Relaxed structures from a DFT study of Pt at the (11-21)[1-100] symmetric tilt grain boundary in hcp Ru

They can include metastable forms and reference structures, such as a clean host or a free molecule. Learned potentials proposed many of the starting structures, and made any amorphous part.

A periodic cell (PtRu159), relaxed in r2SCAN with the first 28 atoms held:
160
Lattice="9.3673 0 0 -4.6836 8.9433 0 0 0 25.8807" pbc="T T T"
Ru 2.342 2.517 0
Ru 7.025 2.517 0
Ru 0 6.989 0
Ru 4.684 6.989 0
Ru 1.033 0.376 0.723
Ru 5.717 0.376 0.723
Ru -1.309 4.848 0.723
Ru 3.375 4.848 0.723
Ru 0.158 2.822 1.337
Ru 4.842 2.822 1.337
Ru -2.184 7.294 1.337
Ru 2.5 7.294 1.337
Ru 3.35 0.806 1.944
Ru 8.034 0.806 1.944
Ru 1.008 5.278 1.944
Ru 5.692 5.278 1.944
Ru 1.333 0.806 23.937
Ru 6.017 0.806 23.937
Ru -1.008 5.278 23.937
Ru 3.675 5.278 23.937
Ru -0.158 2.822 24.543
Ru 4.526 2.822 24.543
Ru -2.5 7.294 24.543
Ru 2.184 7.294 24.543
Ru 3.65 0.376 25.157
Ru 8.334 0.376 25.157
Ru 1.309 4.848 25.157
Ru 5.992 4.848 25.157
Ru 2.496 3.227 2.606
Ru 7.181 3.227 2.606
Ru 0.155 7.7 2.607
Ru 4.838 7.7 2.606
Ru 0.971 1.202 3.247
Ru 5.654 1.2 3.247
Ru -1.371 5.672 3.247
Ru 3.313 5.671 3.246
Ru 0.188 3.655 3.883
Ru 4.871 3.652 3.883
Ru -2.154 8.127 3.884
Ru 2.53 8.127 3.884
Ru 3.308 1.627 4.537
Ru 7.99 1.626 4.545
Ru 0.965 6.095 4.537
Ru 5.65 6.095 4.536
Ru 2.526 4.067 5.188
Ru 7.211 4.069 5.186
Ru 0.184 8.536 5.187
Ru 4.868 8.538 5.187
Ru 0.967 2.036 5.829
Ru 5.655 2.037 5.831
Ru -1.374 6.507 5.828
Ru 3.31 6.504 5.833
Ru 2.522 0.003 6.469
Ru 7.207 0 6.469
Ru 0.183 4.473 6.467
Ru 4.862 4.476 6.466
Ru 3.314 2.439 7.114
Ru 7.994 2.436 7.091
Ru 0.973 6.911 7.104
Ru 5.651 6.912 7.102
Ru 0.186 0.404 7.749
Ru 4.866 0.404 7.747
Ru -2.167 4.902 7.73
Ru 2.53 4.882 7.749
Ru 0.984 2.847 8.394
Ru 5.633 2.845 8.386
Ru -1.379 7.321 8.402
Ru 3.31 7.319 8.398
Ru 0.203 5.323 9.042
Ru 2.531 0.816 9.055
Ru 7.209 0.792 9.056
Ru 4.874 5.292 9.052
Pt -1.365 3.276 9.69
Ru 3.315 3.269 9.698
Ru -3.712 7.743 9.696
Ru 0.973 7.745 9.69
Ru 0.171 1.216 10.342
Ru 4.842 1.241 10.334
Ru -2.197 5.741 10.343
Ru 2.498 5.721 10.333
Ru 1.032 3.668 11.005
Ru 5.676 3.66 11.014
Ru -1.333 8.141 10.999
Ru 3.345 8.136 11.002
Ru 2.499 1.639 11.615
Ru 7.17 1.634 11.636
Ru 0.158 6.126 11.598
Ru 4.837 6.117 11.604
Ru 3.363 4.091 12.208
Ru -3.652 8.559 12.222
Ru 1.028 8.563 12.229
Ru -1.285 4.098 12.252
Ru 0.013 1.944 12.941
Ru 4.683 1.953 12.942
Ru -2.347 6.423 12.945
Ru 2.339 6.42 12.944
Ru 1.3 4.089 13.669
Ru 5.995 4.089 13.669
Ru -1.041 8.565 13.664
Ru 3.65 8.562 13.666
Ru 2.182 1.647 14.288
Ru 6.859 1.638 14.285
Ru -0.165 6.113 14.279
Ru 4.523 6.113 14.278
Ru -1.015 3.661 14.883
Ru 3.677 3.663 14.887
Ru -3.354 8.132 14.889
Ru 1.331 8.129 14.889
Ru -0.157 1.24 15.553
Ru 4.528 1.239 15.552
Ru -2.501 5.713 15.553
Ru 2.184 5.71 15.55
Ru 1.37 3.268 16.194
Ru 6.053 3.264 16.192
Ru -0.973 7.739 16.19
Ru 3.71 7.738 16.19
Ru 2.151 0.814 16.831
Ru 6.836 0.813 16.832
Ru -0.192 5.283 16.827
Ru 4.493 5.287 16.83
Ru -0.969 2.844 17.487
Ru 3.715 2.846 17.48
Ru -3.31 7.315 17.483
Ru 1.372 7.315 17.482
Ru -0.186 0.402 18.132
Ru 4.497 0.402 18.132
Ru -2.528 4.873 18.133
Ru 2.155 4.874 18.132
Ru 1.371 2.435 18.776
Ru 6.055 2.435 18.776
Ru -0.971 6.907 18.776
Ru 3.712 6.907 18.776
Ru -0.182 4.468 19.413
Ru 4.501 4.467 19.412
Ru -2.524 8.939 19.413
Ru 2.159 8.939 19.413
Ru -0.971 2.032 20.049
Ru 3.712 2.032 20.049
Ru -3.313 6.504 20.048
Ru 1.37 6.503 20.048
Ru 2.156 4.063 20.694
Ru 6.839 4.063 20.693
Ru -0.186 8.535 20.694
Ru 4.498 8.534 20.694
Ru 1.374 1.621 21.343
Ru 6.058 1.621 21.343
Ru -0.968 6.093 21.343
Ru 3.716 6.093 21.343
Ru -0.189 3.651 21.995
Ru 4.494 3.652 21.995
Ru -2.531 8.123 21.995
Ru 2.153 8.123 21.995
Ru 3.711 1.199 22.634
Ru 8.395 1.199 22.634
Ru 1.37 5.671 22.633
Ru 6.053 5.671 22.633
Ru 2.185 3.226 23.274
Ru 6.869 3.226 23.274
Ru -0.157 7.697 23.274
Ru 4.527 7.697 23.274

A slab (PtRu159, net moment 4.3 μB), relaxed in r2SCAN with the first 28 atoms held:
160
Lattice="9.3673 0 0 -4.6836 8.9433 0 0 0 37.85" pbc="T T F"
Ru 1.324 0.808 16.659
Ru 6.008 0.808 16.659
Ru -1.018 5.279 16.659
Ru 3.666 5.279 16.659
Ru -0.171 2.824 17.26
Ru 4.512 2.824 17.26
Ru -2.513 7.295 17.26
Ru 2.17 7.295 17.26
Ru 3.639 0.375 17.881
Ru 8.323 0.375 17.881
Ru 1.298 4.847 17.881
Ru 5.981 4.847 17.881
Ru 2.342 2.521 18.608
Ru 7.025 2.521 18.608
Ru 0 6.993 18.608
Ru 4.683 6.993 18.608
Ru 1.017 0.392 19.326
Ru 5.701 0.392 19.326
Ru -1.324 4.863 19.326
Ru 3.359 4.863 19.326
Ru 0.151 2.844 19.934
Ru 4.834 2.844 19.934
Ru -2.191 7.316 19.934
Ru 2.492 7.316 19.934
Ru 3.34 0.829 20.549
Ru 8.024 0.829 20.549
Ru 0.998 5.301 20.549
Ru 5.682 5.301 20.549
Ru 1.374 4.047 6.497
Ru 6.056 4.047 6.497
Ru -0.969 8.519 6.497
Ru 3.716 8.52 6.497
Ru 2.156 1.637 7.053
Ru 6.84 1.637 7.053
Ru -0.186 6.109 7.053
Ru 4.497 6.109 7.053
Ru -0.954 3.683 7.612
Ru 3.73 3.683 7.612
Ru -3.296 8.154 7.611
Ru 1.388 8.154 7.612
Ru -0.179 1.22 8.223
Ru 4.505 1.22 8.223
Ru -2.521 5.691 8.223
Ru 2.163 5.691 8.223
Ru 1.352 3.259 8.921
Ru 6.036 3.259 8.921
Ru -0.989 7.731 8.921
Ru 3.694 7.731 8.921
Ru 2.14 0.817 9.546
Ru 6.824 0.817 9.546
Ru -0.201 5.289 9.546
Ru 4.482 5.289 9.546
Ru -0.976 2.84 10.2
Ru 3.708 2.84 10.2
Ru -3.318 7.312 10.2
Ru 1.366 7.312 10.2
Ru -0.197 0.406 10.84
Ru 4.486 0.406 10.84
Ru -2.539 4.878 10.84
Ru 2.145 4.878 10.84
Ru 1.364 2.434 11.5
Ru 6.047 2.434 11.5
Ru -0.978 6.905 11.5
Ru 3.705 6.905 11.5
Ru -0.194 4.467 12.13
Ru 4.49 4.467 12.13
Ru -2.536 8.939 12.13
Ru 2.148 8.939 12.13
Ru -0.981 2.031 12.766
Ru 3.703 2.031 12.766
Ru -3.322 6.503 12.766
Ru 1.361 6.503 12.766
Ru 2.146 4.062 13.412
Ru 6.83 4.063 13.412
Ru -0.196 8.534 13.412
Ru 4.488 8.534 13.412
Ru 1.364 1.619 14.065
Ru 6.048 1.619 14.065
Ru -0.978 6.091 14.065
Ru 3.706 6.091 14.065
Ru -0.199 3.651 14.715
Ru 4.484 3.65 14.716
Ru -2.541 8.122 14.716
Ru 2.143 8.122 14.715
Ru 3.701 1.198 15.354
Ru 8.385 1.198 15.354
Ru 1.359 5.67 15.354
Ru 6.043 5.67 15.354
Ru 2.178 3.226 15.995
Ru 6.861 3.226 15.995
Ru -0.164 7.698 15.995
Ru 4.519 7.698 15.995
Ru 2.491 3.248 21.213
Ru 7.174 3.247 21.213
Ru 0.148 7.719 21.212
Ru 4.832 7.719 21.213
Ru -1.38 5.693 21.85
Ru 3.303 5.693 21.85
Ru 0.962 1.222 21.851
Ru 5.645 1.221 21.851
Ru 0.177 3.672 22.487
Ru 4.861 3.672 22.487
Ru -2.164 8.144 22.488
Ru 2.519 8.144 22.488
Ru 3.299 1.64 23.141
Ru 7.983 1.638 23.143
Ru 0.957 6.113 23.141
Ru 5.641 6.112 23.142
Ru 2.517 4.081 23.788
Ru 7.201 4.08 23.788
Ru 0.175 8.552 23.792
Ru 4.858 8.552 23.785
Ru 0.955 2.05 24.437
Ru 5.642 2.053 24.435
Ru -1.385 6.524 24.435
Ru 3.3 6.526 24.434
Ru 2.516 0.021 25.076
Ru 7.199 0.021 25.076
Ru 0.173 4.492 25.076
Ru 4.857 4.491 25.074
Ru 3.301 2.454 25.714
Ru 7.984 2.456 25.718
Ru 0.958 6.927 25.718
Ru 5.641 6.933 25.714
Ru 2.518 4.894 26.349
Ru 0.178 0.431 26.376
Ru 4.859 0.424 26.351
Ru -2.166 4.893 26.351
Ru 0.955 2.874 27.012
Ru 5.638 2.87 27.01
Ru -1.385 7.337 27.007
Ru 3.298 7.34 27.009
Ru 2.518 0.833 27.648
Ru 4.861 5.302 27.645
Ru 7.204 0.831 27.651
Ru 0.181 5.296 27.652
Ru -1.386 3.277 28.3
Ru 3.298 3.282 28.3
Ru -3.732 7.746 28.31
Ru 0.953 7.755 28.307
Ru 0.16 1.236 28.919
Ru 4.84 1.256 28.949
Ru -2.181 5.718 28.927
Ru 2.502 5.724 28.927
Ru 0.981 3.706 29.605
Ru 5.653 3.692 29.619
Ru -1.365 8.146 29.614
Ru 3.314 8.155 29.618
Ru 2.562 1.665 30.217
Ru 7.173 1.665 30.212
Ru 0.19 6.137 30.236
Ru 4.874 6.132 30.225
Ru -1.395 4.104 30.8
Ru 3.302 4.101 30.792
Ru -3.695 8.534 30.803
Ru 0.959 8.552 30.804
Ru -2.154 6.51 31.349
Pt 0.178 2.034 31.427
Ru 4.866 2.048 31.362
Ru 2.529 6.513 31.358

A slab (PtRu160, net moment 4 μB), relaxed in r2SCAN with the first 28 atoms held:
161
Lattice="9.3673 0 0 -4.6836 8.9433 0 0 0 37.85" pbc="T T F"
Ru 1.324 0.808 16.659
Ru 6.008 0.808 16.659
Ru -1.018 5.279 16.659
Ru 3.666 5.279 16.659
Ru -0.171 2.824 17.26
Ru 4.512 2.824 17.26
Ru -2.513 7.295 17.26
Ru 2.17 7.295 17.26
Ru 3.639 0.375 17.881
Ru 8.323 0.375 17.881
Ru 1.298 4.847 17.881
Ru 5.981 4.847 17.881
Ru 2.342 2.521 18.608
Ru 7.025 2.521 18.608
Ru 0 6.993 18.608
Ru 4.683 6.993 18.608
Ru 1.017 0.392 19.326
Ru 5.701 0.392 19.326
Ru -1.324 4.863 19.326
Ru 3.359 4.863 19.326
Ru 0.151 2.844 19.934
Ru 4.834 2.844 19.934
Ru -2.191 7.316 19.934
Ru 2.492 7.316 19.934
Ru 3.34 0.829 20.549
Ru 8.024 0.829 20.549
Ru 0.998 5.301 20.549
Ru 5.682 5.301 20.549
Ru 1.374 4.048 6.497
Ru 6.056 4.046 6.497
Ru -0.969 8.518 6.497
Ru 3.716 8.52 6.497
Ru 2.156 1.637 7.053
Ru 6.841 1.636 7.053
Ru -0.185 6.108 7.053
Ru 4.497 6.11 7.053
Ru -0.954 3.683 7.612
Ru 3.73 3.683 7.612
Ru -3.295 8.153 7.611
Ru 1.388 8.155 7.612
Ru -0.179 1.22 8.223
Ru 4.504 1.22 8.222
Ru -2.521 5.691 8.222
Ru 2.163 5.692 8.223
Ru 1.352 3.259 8.921
Ru 6.036 3.259 8.921
Ru -0.989 7.731 8.921
Ru 3.694 7.731 8.921
Ru 2.14 0.817 9.545
Ru 6.824 0.817 9.546
Ru -0.202 5.289 9.546
Ru 4.482 5.289 9.546
Ru -0.976 2.84 10.2
Ru 3.708 2.84 10.2
Ru -3.318 7.312 10.2
Ru 1.366 7.312 10.2
Ru -0.197 0.406 10.84
Ru 4.486 0.406 10.84
Ru -2.539 4.878 10.84
Ru 2.144 4.878 10.84
Ru 1.364 2.434 11.5
Ru 6.047 2.434 11.5
Ru -0.978 6.905 11.5
Ru 3.705 6.905 11.5
Ru -0.194 4.467 12.13
Ru 4.49 4.467 12.13
Ru -2.536 8.939 12.13
Ru 2.148 8.939 12.13
Ru -0.981 2.031 12.766
Ru 3.703 2.031 12.766
Ru -3.323 6.503 12.766
Ru 1.361 6.503 12.766
Ru 2.146 4.063 13.412
Ru 6.83 4.063 13.412
Ru -0.196 8.534 13.412
Ru 4.488 8.534 13.412
Ru 1.364 1.619 14.065
Ru 6.048 1.619 14.065
Ru -0.978 6.091 14.065
Ru 3.706 6.091 14.065
Ru -0.199 3.651 14.715
Ru 4.484 3.651 14.715
Ru -2.541 8.122 14.716
Ru 2.142 8.122 14.716
Ru 3.701 1.198 15.354
Ru 8.385 1.198 15.355
Ru 1.359 5.67 15.354
Ru 6.043 5.67 15.354
Ru 2.178 3.226 15.995
Ru 6.861 3.227 15.995
Ru -0.165 7.698 15.995
Ru 4.519 7.698 15.995
Ru 2.49 3.248 21.212
Ru 7.174 3.248 21.212
Ru 0.148 7.72 21.213
Ru 4.832 7.72 21.213
Ru 0.962 1.221 21.851
Ru 5.646 1.221 21.851
Ru -1.382 5.694 21.852
Ru 3.303 5.693 21.85
Ru 0.177 3.672 22.488
Ru 4.861 3.672 22.487
Ru -2.165 8.145 22.487
Ru 2.52 8.144 22.488
Ru 3.299 1.641 23.142
Ru 7.982 1.641 23.143
Ru 0.958 6.112 23.142
Ru 5.641 6.111 23.141
Ru 2.518 4.081 23.79
Ru 7.2 4.08 23.79
Ru 0.175 8.553 23.789
Ru 4.859 8.553 23.79
Ru 0.957 2.053 24.437
Ru 5.641 2.052 24.436
Ru -1.382 6.521 24.427
Ru 3.299 6.526 24.434
Ru 2.515 0.019 25.075
Ru 7.199 0.019 25.078
Ru 0.173 4.492 25.075
Ru 4.857 4.493 25.076
Ru 3.301 2.455 25.717
Ru 7.982 2.454 25.717
Ru 0.954 6.929 25.717
Ru 5.644 6.929 25.713
Ru 0.175 0.424 26.354
Ru 4.862 0.427 26.358
Ru -2.164 4.895 26.352
Ru 2.517 4.894 26.351
Ru 0.954 2.867 27.012
Ru 5.638 2.873 27.014
Ru -1.387 7.345 27.013
Ru 3.296 7.339 27.012
Ru 4.86 5.312 27.643
Ru 2.521 0.838 27.652
Ru 7.201 0.829 27.654
Ru 0.178 5.299 27.66
Ru -1.385 3.276 28.305
Ru 3.294 3.275 28.3
Ru -3.728 7.744 28.294
Ru 0.953 7.753 28.306
Ru 0.171 1.24 28.943
Ru 4.853 1.259 28.94
Ru -2.178 5.709 28.918
Ru 2.502 5.725 28.922
Ru 0.969 3.676 29.633
Ru 5.666 3.7 29.608
Ru -1.375 8.131 29.59
Ru 3.318 8.15 29.616
Ru 2.517 1.692 30.228
Ru 7.214 1.671 30.245
Ru 0.2 6.129 30.231
Ru 4.877 6.14 30.241
Ru -1.389 4.103 30.8
Ru 3.32 4.116 30.786
Ru -3.726 8.543 30.808
Ru 0.96 8.568 30.821
Ru 2.529 6.514 31.348
Ru 0.163 2.022 31.376
Ru 4.897 2.046 31.399
Ru -2.17 6.504 31.375
Pt 3.28 0.015 32.091

A slab (PtRu160, net moment 4.8 μB), relaxed in r2SCAN with the first 28 atoms held:
161
Lattice="9.3673 0 0 -4.6836 8.9433 0 0 0 37.85" pbc="T T F"
Ru 1.324 0.808 16.659
Ru 6.008 0.808 16.659
Ru -1.018 5.279 16.659
Ru 3.666 5.279 16.659
Ru -0.171 2.824 17.26
Ru 4.512 2.824 17.26
Ru -2.513 7.295 17.26
Ru 2.17 7.295 17.26
Ru 3.639 0.375 17.881
Ru 8.323 0.375 17.881
Ru 1.298 4.847 17.881
Ru 5.981 4.847 17.881
Ru 2.342 2.521 18.608
Ru 7.025 2.521 18.608
Ru 0 6.993 18.608
Ru 4.683 6.993 18.608
Ru 1.017 0.392 19.326
Ru 5.701 0.392 19.326
Ru -1.324 4.863 19.326
Ru 3.359 4.863 19.326
Ru 0.151 2.844 19.934
Ru 4.834 2.844 19.934
Ru -2.191 7.316 19.934
Ru 2.492 7.316 19.934
Ru 3.34 0.829 20.549
Ru 8.024 0.829 20.549
Ru 0.998 5.301 20.549
Ru 5.682 5.301 20.549
Ru 1.374 4.048 6.497
Ru 6.056 4.047 6.497
Ru -0.969 8.519 6.497
Ru 3.716 8.52 6.497
Ru 2.156 1.638 7.053
Ru 6.84 1.637 7.053
Ru -0.185 6.109 7.053
Ru 4.498 6.109 7.053
Ru -0.953 3.683 7.612
Ru 3.73 3.683 7.611
Ru -3.295 8.154 7.612
Ru 1.388 8.155 7.612
Ru -0.179 1.22 8.223
Ru 4.504 1.22 8.223
Ru -2.521 5.691 8.222
Ru 2.163 5.692 8.223
Ru 1.353 3.259 8.921
Ru 6.036 3.259 8.921
Ru -0.989 7.731 8.921
Ru 3.694 7.731 8.921
Ru 2.141 0.817 9.546
Ru 6.824 0.817 9.546
Ru -0.201 5.289 9.546
Ru 4.482 5.289 9.546
Ru -0.976 2.84 10.2
Ru 3.708 2.84 10.2
Ru -3.318 7.312 10.2
Ru 1.366 7.312 10.2
Ru -0.197 0.406 10.84
Ru 4.486 0.406 10.84
Ru -2.539 4.878 10.84
Ru 2.145 4.878 10.84
Ru 1.364 2.434 11.5
Ru 6.047 2.434 11.5
Ru -0.978 6.905 11.5
Ru 3.705 6.905 11.5
Ru -0.194 4.467 12.13
Ru 4.49 4.467 12.13
Ru -2.536 8.939 12.13
Ru 2.148 8.939 12.13
Ru -0.98 2.031 12.766
Ru 3.703 2.031 12.766
Ru -3.322 6.503 12.766
Ru 1.361 6.503 12.766
Ru 2.146 4.063 13.412
Ru 6.83 4.063 13.412
Ru -0.196 8.534 13.412
Ru 4.488 8.534 13.412
Ru 1.364 1.619 14.065
Ru 6.048 1.619 14.065
Ru -0.978 6.091 14.065
Ru 3.706 6.091 14.065
Ru -0.199 3.65 14.716
Ru 4.484 3.651 14.715
Ru -2.541 8.122 14.716
Ru 2.142 8.122 14.716
Ru 3.701 1.198 15.354
Ru 8.385 1.198 15.354
Ru 1.359 5.67 15.354
Ru 6.043 5.669 15.354
Ru 2.178 3.227 15.995
Ru 6.862 3.226 15.995
Ru -0.164 7.698 15.995
Ru 4.519 7.698 15.995
Ru 2.491 3.248 21.213
Ru 7.174 3.248 21.213
Ru 0.148 7.72 21.214
Ru 4.832 7.719 21.213
Ru 0.961 1.221 21.851
Ru 5.646 1.222 21.851
Ru -1.381 5.693 21.85
Ru 3.302 5.693 21.85
Ru 0.177 3.672 22.488
Ru 4.861 3.672 22.488
Ru -2.165 8.145 22.488
Ru 2.52 8.144 22.488
Ru 3.3 1.639 23.144
Ru 7.982 1.64 23.142
Ru 0.958 6.111 23.14
Ru 5.641 6.112 23.142
Ru 2.517 4.08 23.788
Ru 7.202 4.08 23.79
Ru 0.174 8.552 23.786
Ru 4.858 8.554 23.79
Ru 5.638 2.049 24.438
Ru 0.958 2.051 24.437
Ru -1.384 6.528 24.431
Ru 3.3 6.521 24.432
Ru 2.517 0.021 25.078
Ru 7.199 0.022 25.073
Ru 0.174 4.492 25.075
Ru 4.858 4.489 25.076
Ru 3.299 2.456 25.721
Ru 7.985 2.454 25.715
Ru 0.959 6.935 25.712
Ru 5.639 6.929 25.719
Ru -2.167 4.894 26.348
Ru 0.175 0.427 26.357
Ru 4.861 0.434 26.38
Ru 2.519 4.891 26.354
Ru 0.954 2.876 27.017
Ru 5.639 2.873 27.018
Ru -1.387 7.338 27.011
Ru 3.302 7.334 26.987
Ru 7.203 0.833 27.644
Ru 0.176 5.313 27.644
Ru 2.516 0.829 27.655
Ru 4.862 5.295 27.662
Ru -1.385 3.285 28.294
Ru 3.302 3.271 28.304
Ru 0.953 7.739 28.301
Ru -3.731 7.753 28.305
Ru 4.852 1.228 28.94
Ru -2.182 5.724 28.921
Ru 2.503 5.713 28.916
Ru 0.168 1.264 28.967
Ru 0.974 3.71 29.604
Ru 5.668 3.701 29.605
Ru -1.37 8.148 29.596
Ru 3.315 8.14 29.596
Ru 2.48 1.664 30.222
Ru 7.217 1.658 30.23
Ru 0.188 6.14 30.24
Ru 4.866 6.112 30.24
Ru -1.366 4.115 30.783
Ru 3.275 4.115 30.813
Ru -3.782 8.547 30.836
Ru 0.994 8.517 30.817
Ru -2.164 6.529 31.348
Ru 0.187 2.03 31.415
Ru 2.53 6.513 31.367
Pt 4.848 2.029 31.451
Ru 7.971 0.026 32.009

A slab (PtRu159, net moment 4.1 μB), relaxed in r2SCAN with the first 28 atoms held:
160
Lattice="9.3673 0 0 -4.6836 8.9433 0 0 0 37.85" pbc="T T F"
Ru 1.324 0.808 16.659
Ru 6.008 0.808 16.659
Ru -1.018 5.279 16.659
Ru 3.666 5.279 16.659
Ru -0.171 2.824 17.26
Ru 4.512 2.824 17.26
Ru -2.513 7.295 17.26
Ru 2.17 7.295 17.26
Ru 3.639 0.375 17.881
Ru 8.323 0.375 17.881
Ru 1.298 4.847 17.881
Ru 5.981 4.847 17.881
Ru 2.342 2.521 18.608
Ru 7.025 2.521 18.608
Ru 0 6.993 18.608
Ru 4.683 6.993 18.608
Ru 1.017 0.392 19.326
Ru 5.701 0.392 19.326
Ru -1.324 4.863 19.326
Ru 3.359 4.863 19.326
Ru 0.151 2.844 19.934
Ru 4.834 2.844 19.934
Ru -2.191 7.316 19.934
Ru 2.492 7.316 19.934
Ru 3.34 0.829 20.549
Ru 8.024 0.829 20.549
Ru 0.998 5.301 20.549
Ru 5.682 5.301 20.549
Ru 1.374 4.047 6.497
Ru 6.057 4.047 6.497
Ru -0.969 8.519 6.497
Ru 3.715 8.519 6.497
Ru 2.156 1.637 7.053
Ru 6.84 1.637 7.053
Ru -0.186 6.109 7.053
Ru 4.498 6.109 7.053
Ru -0.954 3.683 7.612
Ru 3.73 3.683 7.612
Ru -3.295 8.154 7.612
Ru 1.388 8.154 7.612
Ru -0.179 1.22 8.223
Ru 4.504 1.22 8.223
Ru -2.521 5.691 8.223
Ru 2.163 5.691 8.223
Ru 1.352 3.259 8.921
Ru 6.036 3.259 8.921
Ru -0.989 7.731 8.921
Ru 3.694 7.731 8.921
Ru 2.14 0.817 9.546
Ru 6.824 0.817 9.546
Ru -0.201 5.289 9.546
Ru 4.482 5.289 9.546
Ru -0.976 2.84 10.2
Ru 3.708 2.84 10.2
Ru -3.318 7.312 10.2
Ru 1.366 7.312 10.2
Ru -0.197 0.406 10.84
Ru 4.486 0.406 10.84
Ru -2.539 4.878 10.84
Ru 2.144 4.878 10.84
Ru 1.364 2.434 11.5
Ru 6.047 2.434 11.5
Ru -0.978 6.905 11.5
Ru 3.705 6.905 11.5
Ru -0.194 4.467 12.13
Ru 4.49 4.467 12.13
Ru -2.536 8.939 12.13
Ru 2.148 8.939 12.13
Ru -0.981 2.031 12.766
Ru 3.703 2.031 12.766
Ru -3.322 6.503 12.766
Ru 1.361 6.503 12.766
Ru 2.146 4.063 13.412
Ru 6.829 4.062 13.412
Ru -0.196 8.534 13.412
Ru 4.488 8.534 13.412
Ru 1.364 1.619 14.065
Ru 6.048 1.619 14.065
Ru -0.978 6.091 14.065
Ru 3.706 6.091 14.065
Ru -0.199 3.651 14.715
Ru 4.484 3.65 14.715
Ru -2.541 8.122 14.716
Ru 2.142 8.122 14.716
Ru 3.701 1.198 15.354
Ru 8.385 1.198 15.354
Ru 1.359 5.67 15.354
Ru 6.043 5.67 15.354
Ru 2.177 3.226 15.995
Ru 6.861 3.226 15.995
Ru -0.164 7.698 15.995
Ru 4.519 7.698 15.995
Ru 2.49 3.248 21.213
Ru 7.174 3.248 21.213
Ru 0.148 7.719 21.212
Ru 4.832 7.719 21.212
Ru -1.38 5.693 21.85
Ru 3.304 5.693 21.85
Ru 0.962 1.222 21.85
Ru 5.645 1.222 21.852
Ru 0.177 3.671 22.488
Ru 4.861 3.672 22.487
Ru -2.165 8.144 22.487
Ru 2.518 8.144 22.487
Ru 3.299 1.64 23.143
Ru 7.983 1.64 23.139
Ru 0.956 6.111 23.141
Ru 5.641 6.111 23.142
Ru 2.516 4.081 23.788
Ru 7.203 4.078 23.792
Ru 0.176 8.552 23.789
Ru 4.858 8.554 23.787
Ru 0.957 2.054 24.434
Ru 5.64 2.053 24.435
Ru -1.385 6.524 24.435
Ru 3.299 6.524 24.434
Ru 2.514 0.021 25.076
Ru 7.2 0.023 25.076
Ru 0.173 4.494 25.076
Ru 4.856 4.49 25.075
Ru 3.301 2.457 25.715
Ru 7.982 2.463 25.738
Ru 0.958 6.926 25.718
Ru 5.642 6.925 25.714
Ru 0.177 0.422 26.349
Ru 4.86 0.421 26.349
Ru -2.168 4.901 26.354
Ru 2.519 4.895 26.357
Ru 0.955 2.872 27.006
Ru 5.639 2.871 27.009
Ru -1.385 7.338 27.007
Ru 3.298 7.338 27.009
Ru 2.52 0.832 27.648
Ru 4.859 5.306 27.648
Ru 7.202 0.825 27.654
Ru 0.176 5.295 27.654
Ru -1.387 3.272 28.289
Ru 3.297 3.284 28.325
Ru -3.723 7.747 28.297
Ru 0.955 7.75 28.301
Ru 0.167 1.247 28.911
Ru 4.845 1.244 28.918
Ru -2.187 5.728 28.941
Ru 2.501 5.727 28.929
Ru 0.996 3.669 29.606
Ru 5.632 3.668 29.617
Ru 3.323 8.15 29.615
Ru -1.362 8.158 29.607
Ru 7.221 1.631 30.245
Ru 2.547 1.664 30.242
Ru 4.881 6.143 30.225
Ru 0.201 6.158 30.241
Ru 3.3 4.102 30.802
Ru -3.713 8.569 30.795
Ru 0.964 8.566 30.786
Pt -1.381 4.08 30.893
Ru -2.18 6.569 31.348
Ru 0.192 1.98 31.351
Ru 4.862 2.034 31.356
Ru 2.53 6.517 31.364
